Calculated properties

Within r²SCAN shifted to the HSE06 gap, CaAl2O4 (P21/c) is found to have a long-wavelength limit of the optical refractive index n∞ of 1.64, an electronic dielectric constant of 2.70, an optical constant n at 589 nm of 1.66, a zero-frequency electronic birefringence Δn(0) of 0.020, a 589 nm birefringence of 0.021 and a Vd of 61. When CaAl2O4 (P21/c) is measured, the refractive index is 1.643 (at 589 nm, single value) and the size of the birefringence is 0.02 (single crystal, at 589 nm). Bi3Ga5O12 (Ia-3d) was studied in r²SCAN shifted to the HSE06 gap+SOC, where its long-wavelength limit of the optical refractive index n∞ equals 2.23, its electronic dielectric constant equals 4.99, its optical constant n at 589 nm equals 2.32, its Vd equals 19, its direct absorption edge (α = 1 μm⁻¹) equals 3.97 eV and its theoretical absorption onset relative to the band gap equals 0.15 eV. Within r²SCAN shifted to the HSE06 gap, CsVO3 (Pbcm) is found to have a long-wavelength limit of the optical refractive index n∞ of 1.83, an electronic dielectric constant of 3.36, an optical constant n at 589 nm of 1.87, a zero-frequency electronic birefringence Δn(0) of 0.128, a 589 nm birefringence of 0.132 and a Vd of 28. Within r²SCAN+rVV10 shifted to the HSE06 gap, triclinic C12H28O4P2Se4 (P-1) is found to have a long-wavelength limit of the optical refractive index n∞ of 1.79, an electronic dielectric constant of 3.20, an optical constant n at 589 nm of 1.85, a zero-frequency electronic birefringence Δn(0) of 0.349, a 589 nm birefringence of 0.466 and a Vd of 13. Within r²SCAN shifted to the HSE06 gap, monoclinic HoMoO4Cl (C2/m) is found to have a long-wavelength limit of the optical refractive index n∞ of 1.96, an electronic dielectric constant of 3.84, an optical constant n at 589 nm of 2.01, a zero-frequency electronic birefringence Δn(0) of 0.121, a 589 nm birefringence of 0.134 and a Vd of 28. Within r²SCAN+U shifted to the HSE06 gap, monoclinic Li2Mn(CO3)(PO4) (P21/m) is found to have a long-wavelength limit of the optical refractive index n∞ of 1.70, an electronic dielectric constant of 2.91, an optical constant n at 589 nm of 1.75, a zero-frequency electronic birefringence Δn(0) of 0.168, a 589 nm birefringence of 0.205 and a Vd of 14. monoclinic NaTlBeCl4 (P21/m) was studied in r²SCAN shifted to the HSE06 gap+SOC, where its long-wavelength limit of the optical refractive index n∞ equals 1.81, its electronic dielectric constant equals 3.27, its optical constant n at 589 nm equals 1.84, its zero-frequency electronic birefringence Δn(0) equals 0.051, its 589 nm birefringence equals 0.057 and its Vd equals 32. Within r²SCAN+rVV10 shifted to the HSE06 gap, triclinic RbCuInBr6 (P1) is found to have a long-wavelength limit of the optical refractive index n∞ of 1.94, an electronic dielectric constant of 3.75, an optical constant n at 589 nm of 2.33, a zero-frequency electronic birefringence Δn(0) of 0.172, a 589 nm birefringence of 0.587 and a direct absorption edge (α = 1 μm⁻¹) of 2.15 eV. rhombohedral LiHoSe2 (R-3m) was studied in r²SCAN shifted to the HSE06 gap, where its long-wavelength limit of the optical refractive index n∞ equals 2.45, its electronic dielectric constant equals 6.01, its optical constant n at 589 nm equals 2.61, its zero-frequency electronic birefringence Δn(0) equals 0.106, its 589 nm birefringence equals 0.143 and its direct absorption edge (α = 1 μm⁻¹) equals 3.67 eV. Co2Fe3W(PO4)6 (R3) was studied in r²SCAN+U shifted to the HSE06 gap, where its long-wavelength limit of the optical refractive index n∞ equals 1.88, its electronic dielectric constant equals 3.54, its optical constant n at 589 nm equals 2.01, its zero-frequency electronic birefringence Δn(0) equals 0.024, its 589 nm birefringence equals 0.139 and its direct absorption edge (α = 1 μm⁻¹) equals 2.21 eV. K2TlUCl8 (P2/m) was studied in r²SCAN+U shifted to the HSE06 gap, where its long-wavelength limit of the optical refractive index n∞ equals 1.76, its electronic dielectric constant equals 3.08, its optical constant n at 589 nm equals 1.78, its zero-frequency electronic birefringence Δn(0) equals 0.106, its 589 nm birefringence equals 0.030 and its direct absorption edge (α = 1 μm⁻¹) equals 1.38 eV. orthorhombic Rb2Se3 (Cmc21) was studied in r²SCAN+rVV10 shifted to the HSE06 gap, where its long-wavelength limit of the optical refractive index n∞ equals 2.28, its electronic dielectric constant equals 5.18, its optical constant n at 589 nm equals 2.65, its zero-frequency electronic birefringence Δn(0) equals 0.645, its 589 nm birefringence equals 1.201 and its direct absorption edge (α = 1 μm⁻¹) equals 1.70 eV. orthorhombic C7H4Cu2N6 (P212121) was studied in r²SCAN+rVV10 shifted to the HSE06 gap, where its long-wavelength limit of the optical refractive index n∞ equals 1.97, its electronic dielectric constant equals 3.88, its optical constant n at 589 nm equals 2.06, its zero-frequency electronic birefringence Δn(0) equals 0.158, its 589 nm birefringence equals 0.188 and its Vd equals 12. spinel Y2MgS4 was studied in r²SCAN shifted to the HSE06 gap, where its long-wavelength limit of the optical refractive index n∞ equals 2.23, its electronic dielectric constant equals 4.98, its optical constant n at 589 nm equals 2.34, its Vd equals 15, its direct absorption edge (α = 1 μm⁻¹) equals 3.54 eV and its theoretical absorption onset relative to the band gap equals 0.76 eV. monoclinic YSb3Se6 (P21/m) was studied in r²SCAN+rVV10 shifted to the HSE06 gap, where its long-wavelength limit of the optical refractive index n∞ equals 3.42, its electronic dielectric constant equals 11.7, its optical constant n at 589 nm equals 4.09, its zero-frequency electronic birefringence Δn(0) equals 0.256, its 589 nm birefringence equals 0.273 and its direct absorption edge (α = 1 μm⁻¹) equals 1.47 eV. filled beta-cristobalite-type CsTaN2 (Fd-3m) was studied in r²SCAN shifted to the HSE06 gap, where its long-wavelength limit of the optical refractive index n∞ equals 2.31, its electronic dielectric constant equals 5.34, its optical constant n at 589 nm equals 2.48, its Vd equals 9.1, its direct absorption edge (α = 1 μm⁻¹) equals 3.16 eV and its theoretical absorption onset relative to the band gap equals 0.02 eV.